DFT results

Formula, Functional, Remark, Mean bond length [Å], Formation energy [eV/atom]
"B2O3–BaO–ZrO2 glass (44.9 mol% B2O3, 47.8 mol% BaO, 7.2 mol% ZrO2)", r2SCAN+rVV10, a learned potential made the glass, 2.218, -2.89
Mg0.45Si0.39B0.16O0.67N0.53 glass, r2SCAN+rVV10, a learned potential made the glass, 1.843, -2.08
Si0.52Ca0.36B0.12O0.76N0.55 glass, r2SCAN+rVV10, a learned potential made the glass, 2.011, -2.29
amorphous Si68Mg22B10 oxynitride with 25% N, r2SCAN+rVV10, a learned potential made the glass, 1.742, -2.39